- cadmium germanium nitride (CdGeN2) (R3m, rhombohedral), +2% biaxial strain in the (0001) plane: DFT (PBE) out-of-plane strain normal to (0001) -1.142 %
- wurtzite zinc selenide: GW (G₀W₀@PBE) theoretical lowest direct band-gap energy E_dir 2.142 eV [expt.: band gap = 2.8 eV (wurtzite, 0 K, direct)]
- Ge3Si11 (Imm2), at 1.5 GPa: DFT (PBE) mh* (harmonic average over directions) 0.195 mₑ
- GeSiO4 (P321, trigonal): DFT (r2SCAN) me* 0.57 mₑ
- CsKBr2 (R-3m, rhombohedral), at 2 GPa: DFT (PBEsol) mean atomic volume 36 Å³ per atom
- wurtzite aluminum antimonide (P63mc, hexagonal), +0.5% biaxial strain in the (11-20) plane: DFT (PBEsol) lattice constant a 4.361 Å, c-axis lattice parameter 7.196 Å, ρ 4.184 g/cc, ⟨dNN⟩ 2.671 Å, distance from antimony to the closest atom in its first coordination shell 2.671 Å, maximum first-shell Sb–neighbour separation r_max 2.687 Å [expt.: unstrained AlSb (cubic, F-43m): density = 4.26 g/cm³ (298 K)]
- LaSnAlTiO6 (F-43m, cubic): DFT (PBE) me* 1.50 mₑ
- C14 YOs2 (P63/mmc), -3% biaxial strain in the (0001) plane: DFT (PBEsol) mean atomic volume 17 Å³ per atom